{"formula": "In3Sb", "sg": "Pmmm", "xc": "HSE06", "calculated E_gap [eV]": 0.00}